Calculated properties

Q: What does DFT-r2SCAN give for the recoil ejection of Ru from the surface of initially bare Ru(0001), then modified (added O: 1.3 per nm²) (kick along the outward normal to the Ru atom, which has 9 Ru-Ru and 1 Ru-O bonds to the surface and lies 1.09 Å below the highest atom, 0.76 nm² cell at 0 K)?
A: The mean ruthenium-ruthenium bond length to the surface before the kick is 2.71 Å, the pre-kick Ru-O surface-attachment bond length is 2.00 Å, the Bader effective charge of the struck ruthenium atom before momentum transfer is 0.21 e, the average QTAIM charge of the O atoms directly bonded to it before the impulse is -0.86 e and the average QTAIM charge of the Ru atoms directly bonded to it before the impulse is 0.05 e.

Task: estimate the r²SCAN+rVV10 result for a Xe atom (no bond to the surface) of reacted XeF2 (split into Xe (with no bond to the surface) and 2 × F (on Si)) on Si(100)-2×1 surface saturated with H–Si–Si–NH2 dimers, all oriented the same way within a row (surface coverage 0.85 nm⁻²) (remark: other products may be lower).
Answer: height above the topmost non-hydrogen atom of the adsorbate-free surface 2.3 Å

Q: What does rev-vdW-DF2 give for an ordered monolayer of the carboxylic acid C12H22O2 (R-COOH → RCOO* + ½ H2, R = undec-10-enyl) on clean Co(0001) single-crystal surface (3.81 × 10¹⁴ molecules/cm², 1 per cell) (remark: this kind of calculation missed its lab check; such tilts were far too large)?
A: The θ_tilt of the chains (vs surface normal) is 47 degrees.

Task: estimate the HSE06-D3(BJ)//r²SCAN+rVV10 result for the reaction O-H* + SiMe3(NHSiMe3) → O-SiMe3* + SiMe3(NH2) (first ligand exchange) on hydroxylated monoclinic HfO2(-111) with 2.3 terminal and 2.3 bridging OH/nm² (1.31 nm² surface cell) (remark: r2SCAN+rVV10 missed its lab check on barriers; a higher saddle may lie on the way; a more strongly bound state lies off this path; other bonds change too; the barrier may be largely the molecule's release from another site).
Answer: activation barrier from the adsorbed state 0.70 eV

Q: What does r²SCAN+rVV10//rev-vdW-DF2 give for dissociation of adsorbed CO into C and O adatoms on the Al-terminated NiAl(100) surface (remark: not checked against measurements)?
A: The ΔE_rxn (species adsorbed separately) is -1.80 eV.

Q: What does DFT-r2SCAN give for the F-43m phase of BP with O-for-P substitution at 6.25% of the P positions (doping level 2.7×10²¹ cm⁻³) (periodic doping, neutral charge state, lattice vectors held at pristine r2SCAN values, 3m symmetry at the dopant, SOC off) (remark: not checked against measurements)?
A: The O character at the bottom of the conduction band is 4.0 % and the CBM exchange splitting ΔE_ex (minority − majority) is -0.384 eV.

Q: What does binary-encounter-Bethe (BEB) theory on Hartree-Fock orbitals with an ωB97M-V threshold give for gaseous AlCl2(iPr-amd) (name: dichloro(N,N'-diisopropylacetamidinato)aluminium) (remark: not checked against measurements)?
A: The electron collisional ionisation rate coefficient in a Maxwellian plasma with kT_e = 2 eV is 5.8e-16 m³/s, the electron collisional ionisation rate coefficient in a Maxwellian plasma with kT_e = 3 eV is 5e-15 m³/s, the electron collisional ionisation rate coefficient in a Maxwellian plasma with kT_e = 5 eV is 3.6e-14 m³/s and the electron collisional ionisation rate coefficient in a Maxwellian plasma with kT_e = 10 eV is 2e-13 m³/s.

Task: estimate the r²SCAN+rVV10 on rev-vdW-DF2 geometries result for an ordered monolayer of the carboxylic acid C13H23F3O2 (R-COOH → RCOO* + ½ H2, R = 12,12,12-trifluorododecyl) on clean Rh(111) single-crystal surface (4.6 × 10¹⁴ molecules/cm², 2 per cell) (remark: not checked against measurements).
Answer: monolayer formation energy per molecule from the uncoated substrate and the vapor (negative values favorable) -2.01 eV and Φ_bare 5.25 eV

Q: What does r²SCAN+rVV10//rev-vdW-DF2 give for the reaction Ti(N(CH3)2)4(g) + 2 SiH3CH3(g) → TiSi2(s) + 2 HN(CH3)2(g) + 2 CH3NCH2(g) + 2 H2(g) + 2 CH4(g) (remark: this method missed its lab check, putting depositions too far uphill)?
A: The reaction energy from total electronic energies is 1.98 eV, the Gibbs free energy change at 200 °C for gaseous reactants and products each at 1 bar is -1.14 eV, the Gibbs free energy change at 300 °C for gaseous reactants and products each at 1 bar is -1.76 eV and the Gibbs free energy change at 400 °C for gaseous reactants and products each at 1 bar is -2.37 eV.

Q: What does PBEsol + non-self-consistent spin-orbit coupling on rescaled r²SCAN geometries give for a free-standing 1.88 nm thick (101) film of Al3Hf (I4/mmm) (D022 structure, 21 atomic layers, both faces Al-terminated and cut 0.90 Å above the next Al layer, 300 K, current along [010]) (remark: not checked against measurements; partly reconstructed from the ideal cut)?
A: The width-normalized ballistic conductance is 9.53 G₀/nm, the ballistic electrical conductance divided by cross-section area is 0.393 ×10¹⁵ S/m², the conductance per unit cross section relative to bulk in the ballistic limit is 0.765 and the conductivity normalised by its bulk value at the same constant τ is 0.646.

Task: estimate the HISS result for an O vacancy with added H near the interface of amorphous Al2O3 on bixbyite In2O3(001) (5.2 Å into the amorphous Al2O3 from interface 1) (remark: one site in one model; the defect moves or rebonds away from this site; a lower structure may be missing; the passivant doesn't stay bonded at the defect; includes a wider rearrangement of the stack; not checked against measurements).
Answer: binding energy E_B of H (free-atom reference, ε_F = E_VBM of cubic bixbyite In2O3, positive for exothermic binding) 6.32 eV, H binding energy E_b (free-atom reference, positive if bound, E_F at bixbyite In2O3 midgap) 4.54 eV and energy released on binding a free H atom with the Fermi level at the bottom of the conduction band of bixbyite In2O3 2.77 eV

Q: What does r²SCAN+rVV10 give for one N2 molecule in Y2O3 (amorphous) (at the migration bottleneck of one glass model, centred 1.82 Å from the nearest atom before gas insertion, tightest contact 2.18 Å from guest N to host O) (remark: a learned potential made the glass; bonds of the glass change; the gas is partly an ion, which semilocal DFT favours; a lower path may be missing)?
A: The length of the jump through the saddle point is 0.9 Å, the max. net displacement of a matrix atom in the diffusion jump is 0.6 Å, the single-jump E_a from the less stable side (coarser settings) is 0.30 eV and the diffusion barrier of that individual hop from its more stable site, with coarser settings is 0.37 eV.

Q: What does r²SCAN+rVV10 give for P21/c HfO2 with 6.25% of the cations replaced by Sc, charge-balanced by O vacancies at 1.56% site concentration (in-plane cell vectors of the polar phase's (111) plane scaled by +3% biaxial strain, own orientation of lowest energy, one special quasi-random Hf30Sc2O63 cell) (remark: not checked against measurements)?
A: The relative energy (polar Pca2_1 film = 0) is -49.5 meV per formula unit.

Task: estimate the r²SCAN+rVV10 result for CaTiO3 (perovskite, 8 f.u. cell, 1 Na in place of Ca, 1 F in place of O) (cell relaxed to zero stress, most favorable configuration found, in space group Pm, pseudocubic coordinate system with a ≤ b ≤ c) (remark: this method missed its lab check; the perovskite cell's tilts and polarity may come from its cation order; the cell is polar, so this may be a frozen ferroelectric's response; its force constants are noisier than usual).
Answer: frequency of the a-polarised soft phonon 87 1/cm, frequency of the b-polarised soft phonon 62 1/cm, soft-mode frequency (E ∥ c) 140 1/cm, fractional soft-mode contribution to ε_ion along a 0.71, fraction of the b-axis ionic permittivity due to the soft mode 0.16 and soft-mode fraction of the ionic dielectric constant along c 0.21

Task: estimate the r²SCAN+rVV10//rev-vdW-DF2 result for SiH2Br_ad → SiH2_ad + Br_ad on the (010) facet of ScSi terminated by both Sc and Si (axis lengths c < a < b) (remark: the same calculation in rev-vdW-DF2 missed its lab check; a bond is so stretched that an adsorbate may be little more than its pieces; no saddle was found on the path).
Answer: E_a along the proposed path (from the adsorbed reactant) 0.00 eV

Q: What does PBE0-D3(BJ) on r²SCAN+rVV10 geometries give for the reaction Ge-S + HBr → Ge-Br + H-S of one molecule with one Ge-S bond in GeS2 (amorphous) (one bond selected for low E_TS, r = 2.21 Å, CN(attacked Ge) = 4 S, CN(leaving S) = 2 Ge, θ(Ge–S–Ge) = 99°) (remark: barely checked against measurements; a learned potential made the glass; probably about 0.2 eV too low, to judge by coupled cluster on molecules; the attacked bond doesn't fully break)?
A: The saddle-point energy (isolated molecule + pristine glass taken as zero) is 0.03 eV and the energy barrier relative to the most stable pre-reaction complex at the bond is 0.54 eV.

Task: estimate the HSE06 on r²SCAN geometries result for a Ga atom (bonded to 5 O; to 4 O without the defect; 3.98 Å from the defect) at an O vacancy (charge 0; the missing O was bonded to 3 Ga; nearest metals Ga at 1.4 Å, Ga at 1.6 Å, Ga at 2.3 Å, In at 3.2 Å and In at 3.7 Å) in amorphous indium-gallium oxide (1:2 In:Ga) (remark: such values missed their lab check; a learned potential made the glass; includes a lasting rearrangement of the glass; the sign means little, as η is near 1).
Answer: C_Q(⁷¹Ga) 19.5 MHz

Q: What does r²SCAN molecular dynamics give for a recoiling O atom in InGaZnO4 (layered, Ga/Zn-ordered structure, axes b < a < c, bonded to 2 Ga and 2 Zn, 182-atom cell at 0 K, kicked along [-0.03 -1 -0.16], 44° from pointing at a bonded neighbour, on a line that passes 0.7 Å from the Ga atom 3.9 Å ahead, one trajectory after a recoil of 17.2 eV)?
A: The final PKA distance d_final from its starting site is 4.8 Å.

Q: What does G0W0 from r²SCAN + r²SCAN relaxation energies give for interstitial H in cubic Al3 In1 P4 (P-43m) (ordered alloy) (remark: a lower state may be missing; the host's gap may be too narrow; not converged with the cell's size; not checked against measurements)?
A: The (1-/1+) level relative to the valence band maximum is 1.47 eV.

Task: estimate the ωB97M-V//ωB97X-D3(BJ) result for the gas-phase ion-pair formation e⁻ + Ni(vtms)(CO)3 → Ni(CO)3⁻ + SiMe3(vinyl)⁺ + e⁻ (vtms: vinyltrimethylsilane) (remark: not checked against measurements; the double hybrid and the other functionals disagree).
Answer: 0 K thermochemical threshold energy 8.95 eV

Q: What does DD-PBE0 on HSE06 geometries give for a B–B defect pair (B(Al)–B(Al)) in wurtzite aluminum nitride (charge +1, spin 1/2, about C1 symmetry, nucleus: Al with 4 N at 1.85 to 1.96 Å, 1.96 Å from the atom with the most spin)?
A: The ²⁷Al C_Q is 6.88 MHz and the net spin within the atom's Voronoi cell is 0.002 electrons.

Task: estimate the CCSD(T)//ωB97X-D3(BJ) result for the ligand-exchange pathway from ScHCl2 + BH3 to ScH2Cl + BH2Cl in the gas phase (remark: not checked against measurements).
Answer: H(products) − H(reactants) at 298 K 133.9 kJ/mol

Q: What does HISS give for interstitial C near the SiO2 interfaces with the +c and −c polar faces of 4H-SiC (interface model 3) (4.8 Å into the amorphous SiO2 from interface 1, the Si face, (0001), of 4H-SiC against SiO2, bonded to 1 O + 1 Si at charge +2, bonded to 1 O + 2 Si at charge -2, Fermi level at the VBM of 4H-SiC, against graphite) (remark: one site in one model; includes a wider rearrangement of the stack; its depth differs with its charge; not checked against measurements)?
A: The ΔH_f (q = +1) is 4.21 eV and the ΔH_f (q = -1) is 8.12 eV.

Task: estimate the transition-state theory on rev-vdW-DF2//r²SCAN+rVV10 result for the reaction PH3(g) → PH2* + H* (dissociative adsorption; PH2 goes to the Ga atom and H to the Sb atom) at two bonded surface atoms (bare Ga and bare Sb) on clean GaAs(110) (1.35 nm² cell) (remark: r2SCAN+rVV10 missed its lab check on barriers).
Answer: log10 of the reaction rate per free site in s⁻¹ from the gas at 1 Torr and 400 °C -2.6, log10 of the reaction rate per free site in s⁻¹ from the gas at 1 Torr and 550 °C -1.5, log10 of the reaction rate per free site in s⁻¹ from the gas at 1 Torr and 700 °C -0.8, log10[k(400 °C)/s⁻¹], starting from the adsorbed state 3.3, log10[k(550 °C)/s⁻¹], starting from the adsorbed state 5.0 and log10[k(700 °C)/s⁻¹], starting from the adsorbed state 6.2